Formula	Case	Functional	Result
gaseous ScCl2(OtBu)	name: (tert-butoxo)dichloroscandium	ωB97M-V//ωB97X-D3(BJ)	O 2p share of the orbital emptied by vertical ionization 53 %; C 2p share of the orbital emptied by vertical ionization 25 %; Cl 3p share of the orbital emptied by vertical ionization 12 %; H 1s share of the orbital emptied by vertical ionization 4 %; root-mean-square radius of the orbital emptied by vertical ionization 2.0 Å
gaseous Mg(OH)(dmap)	name: (1-dimethylamino-2-propoxo)(hydroxo)magnesium	ωB97M-V//ωB97X-D3(BJ)	O 2p share of the orbital emptied by vertical ionization 75 %; H 1s share of the orbital emptied by vertical ionization 13 %; C 2p share of the orbital emptied by vertical ionization 8 %; root-mean-square radius of the orbital emptied by vertical ionization 1.4 Å
gaseous Mg(OiPr)2	name: diisopropoxomagnesium	ωB97M-V//ωB97X-D3(BJ)	O 2p share of the orbital emptied by vertical ionization 71 %; H 1s share of the orbital emptied by vertical ionization 14 %; C 2p share of the orbital emptied by vertical ionization 12 %; root-mean-square radius of the orbital emptied by vertical ionization 2.6 Å